First-principles data

formula & symmetry & system & functional & remark & result \\
\hline
Fe3Al2Ge & P-3m1 & - & GGA-PBEsol & - & density of states N(E) averaged over approximately E$_F$ ± 0.2 eV 0.924 states/eV per atom; degree of spin polarisation around E$_F$ -42.30 %; arithmetic mean of the Voigt and Reuss shear moduli 118.5 GPa; aggregate Young's modulus Y (VRH) 298.1 GPa; elastic tensor component C$_{11}$ 381.8 GPa; elastic tensor component C$_{12}$ 128.8 GPa \\
B2 RuAl & Pm-3m & - & TASK & - & density of states N(E) averaged over approximately E$_F$ ± 0.2 eV 0.718 states/eV per atom; average Fermi velocity 6.187 10⁵ m/s; Drude plasma energy ħω_p averaged over directions 8.338 eV; bulk resistivity × MFP, directional mean 5.509 10⁻¹⁶ Ω m² \\
PtCu & P4/nmm & - & MS0 & - & density of states N(E) averaged over approximately E$_F$ ± 0.2 eV 0.843 states/eV per atom; average Fermi velocity 4.123 10⁵ m/s \\
Cu$_2$PtCa & R3m, rhombohedral & cell parameters taken from CaNiCu$_2$ & HSE & - & density of states N(E) averaged over approximately E$_F$ ± 0.2 eV 0.310 states/eV per atom; average Fermi velocity 7.394 10⁵ m/s \\
AlCuPd$_2$ & Cmmm, orthorhombic & - & DFT-LDA & - & density of states N(E) averaged over approximately E$_F$ ± 0.2 eV 0.284 states/eV per atom; average Fermi velocity 7.654 10⁵ m/s \\
PbGa$_4$ & I4/m, tetragonal & - & r2SCAN+rVV10 & doubtful & density of states N(E) averaged over approximately E$_F$ ± 0.2 eV 0.387 states/eV per atom \\
TiSn$_2$Se$_4$S$_2$ & C2/m, monoclinic & - & rev-vdW-DF2 & - & density of states N(E) averaged over approximately E$_F$ ± 0.2 eV 0.200 states/eV per atom \\
MoPt2-type Pt$_2$V & - & biaxially strained by -0.75% in the (010) plane & rev-vdW-DF2 & - & density of states N(E) averaged over approximately E$_F$ ± 0.2 eV 0.681 states/eV per atom; average Fermi velocity 4.747 10⁵ m/s; strain-induced change in total energy 1.710 meV per atom; direction-averaged in-plane stress σ$_{ip}$ (positive for tension) -2.662 GPa \\
Nb4GeC2Sb & P-6m2 & - & HSE03 & - & density of states N(E) averaged over approximately E$_F$ ± 0.2 eV 0.459 states/eV per atom \\
Ge$_2$Pb$_5$C & Pmm2, orthorhombic & - & GGA-PBEsol & - & density of states N(E) averaged over approximately E$_F$ ± 0.2 eV 0.357 states/eV per atom \\
HfCo$_2$Si$_2$ & I4/mmm, tetragonal & biaxially strained by -1% in the (110) plane & HISS & - & density of states N(E) averaged over approximately E$_F$ ± 0.2 eV 0.256 states/eV per atom; strain-induced change in total energy 4.102 meV per atom; direction-averaged in-plane stress σ$_{ip}$ (positive for tension) -5.225 GPa \\
GaCo$_4$Fe$_3$ & P4/mmm, tetragonal & - & WC & - & density of states N(E) averaged over approximately E$_F$ ± 0.2 eV 0.533 states/eV per atom; degree of spin polarisation around E$_F$ -33.02 %; largest local spin magnetic moment μ$_{spin}$ 2.802 Bohr magnetons \\